DFT results

1. (001) monoclinic Gd3Y13O24 surface in C2, outermost layer Gd3YO6, subsurface YO2 and, on the other side, outermost layer YO2, subsurface Y2O: r2SCAN meta-GGA mean surface energy γ 1.31 J m⁻², ESS − EV (filled surface states) 0.42 eV, depth of empty surface states below the conduction band minimum 0.79 eV, directionally averaged mean tensile surface stress f 0.3 N/m